DFT results

formula; symmetry; case; theory; remark; result
CsSnSb; P3m1; Te at the Sb position, 1-in-9 replacement; PBE0; doubtful; net spin moment of the cell 1 μB
Y6PtZn5 (010); Cmmm; thickness t = 14.9 Å; PET-MAD-S 1.6 (machine-learned potential); -; surface energy 1.2 J/m2